Calculated properties

compound; space group; system; functional; remark; work-function shift Δφ with respect to the clean surface [eV]
copper; Fm-3m, no. 225; atomic oxygen adsorbed on the (111) surface, O at the A-type step, bound to 2 step-edge and 2 step-foot Cu atoms, unreconstructed vicinal (557) surface, terrace width 12.4 Å, one O per 7.6 Å of step length; DFT-PBEsol; converged only to about 0.04 eV; 0.10
ruthenium metal; P63/mmc, no. 194; foreign Cu atom on the (0001) crystal face, (01-19) vicinal, no reconstruction, average terrace width 10.5 Å, alternating A/B steps, first-layer Cu_Ru at the base of step B (close-packed, triangular microfacet), 1 Cu/8.1 Å of step; DFT-PBEsol; converged only to about 0.04 eV; -0.02
nickel; Fm-3m, no. 225; atomic sulfur adsorbed on the (111) surface, unreconstructed stepped (332) surface, 11.3 Å wide terraces, close-packed B steps with triangular microfacets, S adsorbed in hcp hollows at the terrace center every 7.3 Å parallel to the step, each bound to 3 terrace Ni; DFT-PBEsol; converged only to about 0.04 eV; 0.02